DFT results

formula, space group, system, method, remark, result
a regular Si-Si bond with added F near the interface of SiO2 on Si(001) (model 2), -, 1.9 Å into the Si from interface 1, r2SCAN, one site in one model; not checked against measurements, "energy released on binding a free F atom, with the defect in charge state +1 both before and after 6.20 eV; energy released on binding a free F atom, with the defect in charge state 0 both before and after 3.94 eV; binding energy Eb with respect to a free F atom (EF at the Si VBM, Eb > 0 if bound) 4.64 eV; binding energy Eb with respect to a free F atom (EF at Si mid-gap, Eb > 0 if bound) 4.26 eV"
zinc-blende GeSi, F-43m, "Ir_Si center, an ordered alloy, charge -1, atom: Si with 4 Ge at 2.39 to 2.40 Å, 4.1 Å from the defect", HSE06 ΔSCF on r2SCAN geometries, "such values missed their lab check; metastable, as the same atoms form a lower defect; the ground state's spin is unsure; one k-point can split like atoms by about 0.3 eV; the frozen core may make Si's shifts 10 to 20% too large", Si 2p core-level shift relative to the perfect crystal -0.46 eV
S3SeZn4, P-43m, "Rh_Zn center, ordered alloy", DD-RSH-CAM, -, lowest stable charge state -1 e
wurtzite AlN with Be on 25% of the cation sites and Si on 25% of the cation sites, -, "stress-free, one quasi-random Al24Be12Si12N48 cell, lowest unconstrained path found for polarization reversal in 48 formula units", HSE06 on r2SCAN+rVV10 geometries, not checked against measurements, ferroelectric switching barrier 85.0 meV per formula unit
amorphous In-Ga-Zn-O (In:Ga:Zn = 5:1:6), -, "Zn atom (bonded to 5 O; 3.03 Å from the defect) at an O vacancy with one H 3.7 Å away (charge -1; as H on metal; the missing O was bonded to 2 In and 2 Zn; the metals nearest to the vacant site are Zn at 1.8 Å, In at 2.0 Å, Zn at 2.3 Å, In at 2.7 Å and In at 3.4 Å)", HSE06 on r2SCAN geometries, "such values missed their lab check; a learned potential made the glass; it may ionize in a larger cell; metals trap two of the electrons, and in HSE06 such forms are almost never as stable as charge +1", ⁶⁷Zn C_Q 18.5 MHz
5-layer stack of WS2 in AbA CaC AbA BaB AbA stacking, -, "sites labeled bottom to top, uppercase for anions and lowercase for cations", optB86b-vdW, not checked against measurements; this method probably binds layers somewhat too strongly, interlayer binding energy per interface 25.25 meV/Å²
clean m-HfO2(-111), -, "Al atom (bonded to 3 C, and to O of the surface) of intact adsorbed AlMe3, at a coverage of 0.76/nm²", r2SCAN ΔSCF on r2SCAN+rVV10 geometries, not checked against measurements, Al 2p3/2 binding energy shift relative to Al bonded to 3 C in gas-phase trimethylaluminum -1.83 eV; ΔBE_initial(Al 2p3/2) vs. Al bonded to 3 C in gas-phase AlMe3 -0.44 eV; screening part of the Al 2p3/2 shift with respect to Al bonded to 3 C in gaseous trimethylaluminium -1.39 eV
bulk SiGe (F-43m) in which 1.56% of the silicon sites are occupied by beryllium (impurity density 3.7×10²⁰ cm⁻³), -, "chemically ordered alloy, periodic neutral impurities, r2SCAN lattice of the undoped host, spin-orbit coupling neglected", r2SCAN, not checked against measurements, p/NA 2
tantalum trialuminide (TaAl3), I4/mmm, "D0₂₂, shear (110)/[1-11], all other stress components relaxed", r2SCAN, this method missed its lab check; in r2SCAN an instability sets in before the peak, ideal shear strength (first maximum of the true stress) 15.5 GPa; normalized ideal shear strength τ_max/G 0.147
Hf/Ir(100) (single adatom), -, -, transition-state theory on PBEsol with r2SCAN+rVV10's prefactor, "the same calculation in r2SCAN+rVV10 missed its lab check on barriers; the prefactor is assumed, and may be tenfold off", exchange rate per path with a surface atom at 25 °C 5e-19 s⁻¹; exchange rate per path with a surface atom at 100 °C 7.1e-13 s⁻¹; exchange rate per path with a surface atom at 250 °C 7.4e-06 s⁻¹; exchange rate per path with a surface atom at 400 °C 0.057 s⁻¹
N2 adsorbed on Ru(0001) precovered with 1.3 dmpd per nm², -, "1.59 nm² cell, dmpd: 2,4-dimethylpentadienyl", RPBE//rev-vdW-DF2, the same calculation in rev-vdW-DF2 missed its lab check on clean surfaces, E_ads (negative if bound) -0.29 eV
zinc interstitial in amorphous MoN, -, "largest-void insertion with ionic relaxation, mean of the per-site values", r2SCAN, not checked against measurements; a learned potential made the glass, insertion energy relative to bulk Zn 0.87 eV